{"compound": "ThSiSe", "space_group": "#139", "system": "applied [110]–[001] shear of +3%", "method": "r²SCAN-L", "density of states within about 0.2 eV of the Fermi level [states/eV per atom]": 0.131, "energy relative to the unstrained cell [meV/atom]": 3.918, "shear stress [GPa]": 1.763}
{"compound": "TiRuNiAl", "space_group": "#216", "method": "OFR2", "volume [Å³ per atom]": 13.1}
{"compound": "MnFe₂Co₃", "space_group": "#123", "method": "DFT (r2SCAN)", "volume [Å³ per atom]": 11.5}
{"compound": "cubic aluminum antimonide", "system": "at 2 GPa", "method": "hybrid DFT (HSE06)", "calculated band gap [eV]": 1.74, "measured": "AlSb (F-43m) at ambient pressure: band gap 1.6 eV (300 K)"}
{"compound": "SrClBr", "space_group": "R-3m", "method": "TASK", "calculated smallest direct gap [eV]": 7.234}
{"compound": "V3Ta2MoC6", "space_group": "P4mm", "method": "HSE12", "density of states within about 0.4 eV of the Fermi level [states/eV per atom]": 0.311}
{"compound": "Cs₂AlH₅", "space_group": "#123", "method": "PET-OMAD-S (machine-learned potential)", "lowest optical phonon at the zone centre (negative if imaginary) [cm⁻¹]": 57.68}
{"compound": "Sr2InTaO6", "space_group": "C2/m", "method": "DFT (PBEsol)", "formation energy [eV per atom]": -2.79}
{"compound": "MoSiGe", "space_group": "P3212", "system": "+0.75% biaxial strain in the (0001) plane", "method": "DFT (PBEsol)", "remark": "without LO-TO splitting", "highest zone-center phonon [cm⁻¹]": 357}
{"compound": "Nb₆VZn", "space_group": "#139", "method": "hybrid DFT (HSE06)", "density of states within about 0.2 eV of the Fermi level [states/eV per atom]": 0.947}
{"compound": "B2 TiRu", "space_group": "Pm-3m", "system": "+6.75% shear strain between [001] and [110]", "method": "vdW-DF2", "remark": "without LO-TO splitting", "highest zone-center phonon [cm⁻¹]": 220}
{"compound": "NaMgP", "space_group": "P4/nmm", "method": "PET-OMat-S (machine-learned potential)", "mean lattice thermal conductivity at 300 K [W/(m K)]": 2.062, "lattice thermal conductivity across the c axis at 300 K [W/(m K)]": 2.426, "lattice thermal conductivity along the c axis at 300 K [W/(m K)]": 1.334, "mean lattice thermal conductivity at 300 K with a single isotope of each element [W/(m K)]": 2.084}